Calculated properties

chrysoberyl (BeAl2O4) by G0W0 from r2SCAN, before the exciton -> computed Eg (G0W0, no excitonic correction) 10.04 eV
hexagonal MnPtGa [P63/mmc] by DFT (r2SCAN) -> bulk elastic modulus 150 GPa